Calculated properties

Calculations on Mn on Ga's site next to a vacancy of N in wurtzite GaN (space group P63mc) (net spin 5 μB at charge 0 and 4 μB at charge -1) with r²SCAN + one-dimensional multiphonon theory with HSE06 coupling (remark: other routes probably dominate; such values missed their lab check badly, and real capture can be far faster) yield an electron-capture cross section of the 0 charge state at 300 K, direct multiphonon process of 2.9e-19 cm² and a hole trapping cross-section at 300 K, direct multiphonon mechanism, trap charge -1 before capture of 4.7e-24 cm².

Calculations on F on O's site in θ-Al2O3 (space group C2/m) (on the O site with 3 Al neighbours at a mean 1.79 Å, net spin 0 μB at charge +1 and 1 μB at charge 0, in a metastable form at charge +1) with r²SCAN + one-dimensional multiphonon theory with HSE06 coupling (remark: one charge is never the lowest (negative U); such values missed their lab check badly, and real capture can be far faster) yield a hole trapping cross-section at 300 K, direct multiphonon mechanism, trap charge 0 before capture of 4.4e-22 cm².